## monoclinic PdS₂O₇ (P2₁/c)
r2SCAN results
average on-site IFC (Pd): 183 N/m
average on-site IFC (S): 1189 N/m
average on-site IFC (O): 377 N/m

## trigonal magnesium aluminum silicide MgAl₂Si₂ (P3̄m1)
r2SCAN results
average on-site IFC (Mg): 39 N/m
average on-site IFC (Al): 125 N/m
average on-site IFC (Si): 141 N/m

## monoclinic copper manganese oxide Cu₂Mn₃O₈ (C2/m)
r2SCAN+U results
average on-site IFC (Cu): 166 N/m
average on-site IFC (Mn): 459 N/m
average on-site IFC (O): 236 N/m

## alpha-RbN₃
r2SCAN results
average on-site IFC (Rb): 34 N/m
average on-site IFC (N): 671 N/m

## Ba3Ti2O7 (Fmm2)
r2SCAN results
average on-site IFC (Ba): 125 N/m
average on-site IFC (Ti): 316 N/m
average on-site IFC (O): 152 N/m

## orthorhombic K₂PO₃F (Pnma)
r2SCAN results
average on-site IFC (K): 41 N/m
average on-site IFC (P): 1050 N/m
average on-site IFC (O): 341 N/m
average on-site IFC (F): 165 N/m

## orthorhombic AtCl₃ (Cmc2₁)
r2SCAN+rVV10 results
average on-site IFC (At): 159 N/m
average on-site IFC (Cl): 66 N/m

## triclinic AgBSe₂ (P1̄)
r2SCAN+rVV10 results
average on-site IFC (Ag): 60 N/m
average on-site IFC (B): 233 N/m
average on-site IFC (Se): 160 N/m